Compound & Space group & Method & Remark & Result \\
\hline
CaZn & Pm-3m & PET-OMat-S (machine-learned potential) & - & bulk modulus B$_{0}$ 30 GPa \\
CrCdO$_{2}$ & No. 166 & PBEsol & - & mean atomic volume 12.6 Å3/atom \\
Cu$_{3}$P & No. 221 & LDA & doubtful: the cell is unstable against strain in DFT & single-crystal elastic constant C11 207.9 GPa; single-crystal elastic constant C12 10.83 GPa; single-crystal elastic constant C44 -6.46 GPa \\
Ti$_{8}$CdCu$_{3}$ & No. 12 & PBEsol & - & N(E) within ~0.4 eV of E$_{F}$ 0.903 states/eV per atom \\
Cr5Co & Cmmm & LDA & - & ΔH$_{f}$ 0.08 eV per atom \\
K$_{2}$AgAuS$_{2}$ & No. 40 & HSE06 & - & calculated energy band gap 0.70 eV \\
SrLaAgS$_{2}$Se & No. 63 & MACE-MPA-0 (machine-learned potential) & without LO-TO splitting & top zone-centre optical mode 247 cm^-1 \\
Fe$_{2}$ZnGa & No. 139 & AM05 & - & magnetic moment per atom 0.00 μB per atom \\